Computed values

gaseous CoOCl⁺ (cation of: chlorooxocobalt) was studied in ωB97M-V//ωB97X-D3(BJ) (remark: a ground state's spin is unsure), where its ground state multiplicity M equals 4.

Within rev-vdW-DF2, the reaction Al(CH3CH(CH2)CH3)(iPr-amd)* → Al(iPr-amd)* + CH3CH(CH2)CH3* on Al-terminated θ-CuAl2(001) (iPr-amd: N,N'-diisopropylacetamidinate) (remark: the saddle has no imaginary mode on a rigid slab) is found to have an aluminum-carbon distance in the activated complex (bond being broken) of 2.38 Å, a q_Bader(ads) at the TS of -1.71 e and a ZPE difference between transition state and initial state of -0.05 eV.

Within r2SCAN+rVV10, monolayer WS2 with an adsorbed Pt_5 cluster (lowest-energy structure found, unreacted with the surface) (remark: this method missed its lab check) is found to have an average adatom–adatom binding energy per atom of the cluster, isolated-adatom reference (positive = attractive) of 1.19 eV, a single-atom removal energy, referenced to an isolated adatom on the surface of 1.35 eV, a formation energy per metal atom (reference: bulk metal) of 2.13 eV, an average binding energy per atom of the supported cluster, free-atom reference (positive = bound) of 3.98 eV and a ΔE of fission into supported clusters of size 3 and 2 of 3.03 eV.

one He atom on free-standing graphene with a six-atom hole (one ring) whose 6 rim atoms are replaced by O was studied in HSE06-D3(BJ) on r2SCAN+rVV10 geometries (remark: r2SCAN+rVV10 missed its lab check on the few such cases measured), where its physisorption energy (negative if bound) equals -0.025 eV.

the polar Pca2₁ phase of ZrO2 with 6.25 cat.% Ce ((111) film, -3% biaxial strain, Zr30Ce2O64 SQS cell, homogeneous polarization switching with polar and spacer layers interchanged) was studied in r2SCAN+rVV10, where its average anion displacement relative to the cations equals 0.575 Å and its average effective charge carried by an anion during switching equals -1.97 e.

Ru(C6H6)(chd) adsorbed on Ru(0001) precovered with 5.0 O per nm² (1.59 nm² cell, chd: 1,3-cyclohexadiene) was studied in r2SCAN+rVV10//rev-vdW-DF2 (remark: the same calculation in rev-vdW-DF2 missed its lab check on clean surfaces), where its adsorption energy, with more negative values meaning stronger binding equals -2.00 eV and its adsorption energy penalty vs. the clean surface (positive = weaker binding) equals 0.15 eV.

N on O's site in amorphous InGaZnO4 of low density (5.24 g/cm³) (at an O site originally bonded to Ga at 1.91 Å, Zn at 1.95 Å, In at 2.17 Å) was studied in DD-PBE0 (remark: a learned potential made the glass; not checked against measurements, and a related check on crystals missed; a single hole may be bound too weakly; one site in one model), where its (0/+) level's depth below the conduction band minimum equals 2.38 eV, its (-/0) level's depth below the conduction band minimum equals 1.59 eV, its (0/+) level relative to the valence band maximum equals 1.54 eV and its (-/0) level relative to the valence band maximum equals 2.33 eV.

Within DFT (r2SCAN), an O atom (neighbours Zn at 1.83 Å (which has 3 O), Zn at 1.93 Å (4 O), Zn at 1.94 Å (4 O); 3.13 Å from the defect) at an O vacancy (charge +1; the missing O was bonded to 1 Ga and 3 Zn; nearest metals Ga at 1.7 Å, Zn at 1.9 Å, Zn at 2.5 Å, Zn at 2.7 Å and Ga at 3.2 Å) in amorphous GaZnO_x (Ga/Zn = 1/5) (remark: a learned potential made the glass; this form is never the stable one in HSE06) is found to have a s-projected atomic spin population (PAW sphere) of 0.005 electrons and a p spin population ρp inside the atom's PAW sphere of 0.077 electrons.

The reaction O-[C4H12NSi]* + TiCl4 → O-TiCl3* + [C4H12NSi]Cl at a full inhibitor layer of bis(dimethylamino)dimethylsilane (bound by SiMe2(NMe2)2 + H* → SiC4H12N* + C2H7N; 2.1 per nm²), less one molecule per cell, on a-SiO2 slab with 4.1 surface OH per nm² (lateral cell area: 1.45 nm²) was studied in r2SCAN+rVV10 (remark: one patch of a glass that a learned potential made; the reference layer relaxed to a lower form; the slab has a lower form), where its net Bader charge of the reacting O atom at the TS equals -1.54 e, its net Bader charge of the reacting Si atom at the TS equals 2.91 e, its net Bader charge of the reacting Ti atom at the TS equals 2.12 e and its net Bader charge of the reacting Cl atom at the TS equals -0.64 e.

the gas-phase DEA reaction e⁻ + VF → V⁻ + F was studied in B2GP-PLYP-D3(BJ)//ωB97X-D3(BJ) (remark: not checked against measurements), where its thermochemical threshold at 0 K equals 5.14 eV.

the gas-phase dissociative ionization e⁻ + RhCp(C2H4)(CO) → Rh(C2H4)(CO) + Cp⁺ + 2 e⁻ was studied in r2SCAN-D4//ωB97X-D3(BJ) (remark: not checked against measurements), where its thermochemical threshold at 0 K equals 11.78 eV.

Within PBEsol on rescaled r2SCAN geometries, a free-standing 1.22 nm diameter [111] nanowire of Ir (Fm-3m) (55 atoms per repeat, 300 K, current along the wire) (remark: not checked against measurements) is found to have a Sharvin conductance of 10.4 G₀, a G_ballistic/A of 0.691 ×10¹⁵ S/m², a ballistic conductance per area normalized to the bulk value of 0.359 and a conductivity normalised by its bulk value at the same constant τ of 0.105.

the polar Ab Bc configuration of parallel bilayer BN (stacking read from the bottom up, capitals denote anions, perpendicular displacement field D/ε0, positive from bottom to top, ions clamped) was studied in HSE06 on r2SCAN+rVV10 geometries (remark: not checked against measurements), where its electronic polarizability per area α⊥/ε_0 (from the slope of the potential step versus applied field) equals 4.04 Å.

Within RPBE//rev-vdW-DF2, the reaction CH3F* → CH3* + F* on Ni-terminated δ-Ni2Si(100) (axes b < a < c) (remark: not checked against measurements) is found to have a reaction energy at infinite separation of the adsorbed species of -1.05 eV.

the gas-phase dissociative electron attachment e⁻ + V(O)Me2 → VMe2 + O⁻ was studied in PBE0-D3(BJ)//ωB97X-D3(BJ) (remark: not checked against measurements), where its thermochemical threshold at 0 K equals 4.86 eV.

Within r2SCAN+rVV10, a short-circuited SrMoO3/PbTiO3/SrMoO3 (001) capacitor with a tetragonal P4mm film and MoO2-terminated electrodes (17 cation planes thick, ending in PbO, cubic perovskite SrMoO3 strained to fit the film, abrupt single-domain model, planes counted from the interface that the polarization points away from) (remark: not checked against measurements) is found to have an out-of-plane polar offset Δz(cation–anion) at cation plane 1 of 0.38 Å, an out-of-plane polar offset Δz(cation–anion) at cation plane 2 of 0.25 Å, an out-of-plane polar offset Δz(cation–anion) at cation plane 3 of 0.36 Å, an out-of-plane polar offset Δz(cation–anion) at cation plane 4 of 0.27 Å, an out-of-plane polar offset Δz(cation–anion) at cation plane 5 of 0.35 Å and an out-of-plane polar offset Δz(cation–anion) at cation plane 6 of 0.27 Å.

Within r2SCAN+rVV10, pseudomorphic Cu on Fe(100) (2 monolayers) is found to have a surface work function of 4.18 eV, a nearest-neighbour distance between first-layer atoms and substrate Fe atoms of 2.49 Å, a first-layer Bader charge per atom of -0.19 e, a magnitude of the Hirshfeld spin moment per top-layer atom of 0.03 μ_B and an Ed − EF of the surface layer of -2.43 eV.

Within collision-limit rate theory on ωB97M-V//ωB97X-D3(BJ), the gas-phase ligand exchange Hf(CH3O)4 + BH3 → HfH(CH3O)3 + BH2OCH3 (remark: not checked against measurements; no saddle was found, and the real rate may be far lower; the pair may be trapped as a complex) is found to have a log10 of an upper bound on the fraction of collisions that lead to reaction at 100 °C in the high-pressure limit of -0.1.

HBr on H-terminated Si0.5Ge0.5(100)-(2×1), with one H per dimer atom (non-dissociative adsorption, θ = 0.82 nm⁻²) was studied in HSE06-D3//r2SCAN+rVV10 (remark: not checked against measurements; one random arrangement of the alloy), where its Ead (negative values indicate attraction to the surface) equals -0.29 eV.

Within DFT (r2SCAN), an extra Ir atom in amorphous MoN (relaxed from the largest voids, mean over sites) (remark: not checked against measurements; a learned potential made the glass) is found to have a formation energy with μ_Ir = E(bulk Ir) of 1.18 eV.

Within B2GP-PLYP-D3(BJ)//ωB97X-D3(BJ), the gas-phase dissociative ionization e⁻ + Co(SiCl3)(CO)4 → Co(SiCl3)(CO)3 + CO⁺ + 2 e⁻ (remark: not checked against measurements; the double hybrid and the other functionals disagree) is found to have a thermochemical threshold at 0 K of 16.22 eV.

Within r2SCAN+rVV10, CH3F adsorbate on the clean (110) surface of tungsten (non-dissociative adsorption, θ = 0.88 nm⁻²) is found to have a minimum F-W distance between adsorbate F and surface W of 2.35 Å, a maximum adsorption-induced C–F bond length change of 0.041 Å and a maximum adsorption-induced C–H bond length change of -0.003 Å.

the gas-phase reaction Mo(CO)5 + B(OH)(OSiH3)2 → MoH(OB(OSiH3)2)(CO)5 (second reactant: a molecular model of boron's hydroxyl; surface modeled: silica) was studied in PBE0-D3(BJ)//ωB97X-D3(BJ) (remark: not checked against measurements), where its enthalpy of activation at 298 K (singlet pathway, from separated reactants) equals 85.2 kJ/mol.

The reaction H* + H* → H2(g) (recombinative desorption) at neighbouring atoms of two dimers in one row (Ge-H and Ge-H) on 2×1 H/Ge(001) surface with one Ga atom dimerized with the first atom (no Ga–H bond, A = 2.56 nm²) was studied in rev-vdW-DF2//r2SCAN+rVV10 (remark: r2SCAN+rVV10 missed its lab check on barriers), where its activation barrier equals 1.32 eV and its activation energy of the reverse reaction starting from the adsorbed products equals 0.34 eV.

Gd on Al's site in α-Al2O3 (R-3c) (neutral, 1e20 defects/cm³) was studied in HSE06 (partly with r2SCAN force constants) + T-matrix and Boltzmann transport (remark: the same calculation in r2SCAN missed its lab check), where its average defect scattering rate of 2 THz phonons from the force-constant difference alone equals 0.84 ns⁻¹, its average defect scattering rate of 3 THz phonons from the force-constant difference alone equals 5.0 ns⁻¹, its average defect scattering rate of 4 THz phonons from the force-constant difference alone equals 23 ns⁻¹, its average defect scattering rate of 6 THz phonons from the force-constant difference alone equals 180 ns⁻¹, its average defect scattering rate of 8 THz phonons from the force-constant difference alone equals 170 ns⁻¹ and its average defect scattering rate of 12 THz phonons from the force-constant difference alone equals 170 ns⁻¹.

Cu (copper) (Fm-3m) (sheared along [100] on (001), cell otherwise free to relax) was studied in DFT (r2SCAN), where its bond length d of the most stretched Cu–Cu pair at a shear strain of 11.2% equals 2.742 Å and its bond length d of the most stretched Cu–Cu pair at a shear strain of 12.2% equals 2.773 Å.

An O atom (bonded to 2 In and 1 Ga at 1.81 to 2.27 Å) in amorphous InGaO_x (In/Ga = 2/1) (quenched sample no. 2, free of defects) was studied in HSE06 on r2SCAN geometries (remark: such values missed their lab check; a learned potential made the glass), where its C_Q(¹⁷O) equals 2.59 MHz.

Within r2SCAN+rVV10, the reaction GeH3* → GeH* + H2(g) (elimination from an adsorbed fragment; the group's H leaves with one of its own H atoms) at the two atoms of one dimer (Si-GeH3 and Si-H) on otherwise hydrogen-covered silicon (001)-(2×1) surface (2.36 nm² slab cell) (remark: not checked against measurements; a higher saddle may lie on the way; the surface rearranged as it relaxed) is found to have an activation barrier of 1.71 eV and an activation energy of the reverse reaction starting from the adsorbed products of 0.30 eV.

fluorinated wurtzite ZnO(0001), with 5.6 bridging F per nm², after replacing 0.9 O per nm² by 2 F each (1.08 nm² cell) was studied in RPBE//r2SCAN+rVV10 (remark: a rebuilt layer, which a real surface needn't reach; the polar slab has an unscreened field), where its shift of the vacuum level from the unmodified surface, relative to the potential deep in the slab equals 0.18 eV.

the formation of the I⁺/IrO2⁻ ion pair in electron collisions with free IrO2I molecules was studied in r2SCAN-D4//ωB97X-D3(BJ) (remark: not checked against measurements; includes a large, rough spin-orbit shift), where its thermochemical threshold at 0 K equals 9.73 eV.

the gas-phase reaction YBr3 → YBr2 + Br was studied in PBE0-D3(BJ) (remark: not checked against measurements), where its bond dissociation enthalpy at 298 K equals 445.6 kJ/mol and its entropy of reaction, ΔS_rxn (T = 298 K, P = 1 bar) equals 137 J/(mol K).

The removal of one surface atom as TiF(g) on F-adsorbed TiN(100) (θ = 5.6 F/nm², initially adsorbate-free surface) (lateral cell area of 0.71 nm²) was studied in r2SCAN+rVV10 (remark: not checked against measurements; an upper bound), where its lowest removal energy found among the sites, with any ligands supplied by the surface equals 7.62 eV.